Ba3 Cs2 O14 P4 [P2$_1$2$_1$2$_1$, no. 19] / MS2 / calculated least direct gap: 5.32 eV